Simulation summary

| compound | system | method | bond length from Ni to the ligand's alcohol O [Å] | bond distance between the nickel centre and the ligand's amine N atom [Å] | r$_{min}$(Ni–O$_{water}$) [Å] | Ni–H2O bond length (max) [Å] |
|---|---|---|---|---|---|---|
| [Ni(C$_2$H$_6$NO)(H$_2$O)$_4$]⁺ cation in water | octahedral, triplet, ligand bound by 1 alcohol O and 1 amine N; ligand, in any protonation state: ethanolamine | B3LYP-D4/C-PCM with no outer waters | 1.992 | 2.080 | 2.141 | 2.151 |